First-principles data

r2SCANh predicts that triclinic PbLa₇GaAl₇O₂₄ in P1 has a calculated E_gap of 1.5 eV.